DFT results

Compound & Symmetry & Method & Remark & Electron effective mass [m_e] \\
\hline
ordered AlP0.6Sb0.4 & R3m, #160 & HISS+SOC & - & 0.34 \\
Rb3Sc3TeSe5 & Cm, #8 & r2SCAN meta-GGA & doubtful & 0.70 \\
RbMg4Sb3 & P4/mmm & DFT (PBEsol) & - & 0.36 \\
AlAg2InO4 & P-3m1, #164 & DFT (PBEsol) & - & 0.37 \\
CaHOAt & C2/m, #12 & r²SCAN+D3(BJ) & - & 0.26 \\
Cd6SeTe5 & R3, #146 & PBEsol+D3(BJ) & - & 0.05 \\
Ba2HfPdO6 & Fm-3m, #225 & DFT-LDA & doubtful & 0.42 \\
LiAgHgSiSe3Te & P1 & HSE06 hybrid DFT & - & 0.17 \\